DFT results

We ran DFT-LDA on trigonal HfSeTe [P3m1] (ε_biax = +2% in the (0001) plane) and found that its density of states within about 0.2 eV of the Fermi energy is 0.225 states/eV per atom, its mean Fermi velocity ⟨vF⟩ is 3.831 10⁵ m/s and its avg. in-plane stress (+ = tension) is 1.978 GPa.
When monoclinic InAl2NAs2 [Cm] is calculated with DFT-LDA, the density of states within about 0.2 eV of the Fermi energy is 0.088 states/eV per atom.